| crystal | case | method | remark | Ge–F(leaving group) Wiberg bond index | intrinsic atomic orbital (IAO) charge on the Ge center [e] | IAO partial charge of the leaving fluorine atom [e] |
|---|---|---|---|---|---|---|
| first transition state in the aqueous cleavage of the Ge-F bond of [GeF5-F]²⁻ by water (helped by HF) | 3 further explicit waters, etchant at 1 mol/L, dissociative path; at this point: Ge-F breaks and H transfer | ωB97M-V/SMD//B3LYP-D4 | continuum solvation is poor at so high a charge | 0.03 | 1.96 | -0.59 |